A film, in (010) orientation, of Ge$_{3}$O$_{4}$ (about 12 Å thick, with sulfur in place of the outermost oxygen) was studied in optPBE-vdW, where its ionization potential (IP) equals 5.03 eV.
The (100) surface of Cd2Zn3S3Se2 (Imm2) (6.0 Å film) was studied in r²SCAN, where its ionization potential (IP) equals 5.87 eV.
The (110) surface of Na2LiRhH6 (Fm-3m) (10.2 Å film) was studied in WC, where its ionization potential (IP) equals 5.41 eV.
The (100) surface of tetragonal Cd$_{3}$Mg$_{2}$S$_{5}$ (I$\bar{4}$m2) (t$_{film}$ = 6.1 Å) was studied in WC, where its ionization potential (IP) equals 5.73 eV.
The (010) surface of monoclinic AlGa$_{2}$B$_{2}$As$_{5}$ (Cm) (t$_{film}$ = 7.4 Å) was studied in HISS, where its ionization potential (IP) equals 5.81 eV.
Within HISS, the (100) surface of tetragonal AlB$_{2}$N$_{2}$P (I$\bar{4}$m2) (t$_{film}$ = 5.9 Å) (remark: doubtful: the cells may differ in a second way, such as a distortion that only some of them made, so their differences needn't come from the stated change) is found to have an ionization potential (IP) of 5.51 eV.
The (110) surface of cubic SnZnBa$_{2}$ (Fm$\bar{3}$m) (t$_{film}$ = 11.6 Å) was studied in HSE06, where its ionization potential (IP) equals 2.48 eV.
The (11$\bar{2}$0) surface of rhombohedral cesium strontium bromide (R3c) (t$_{film}$ = 4.2 Å) was studied in PBEsol, where its ionization potential (IP) equals 6.21 eV.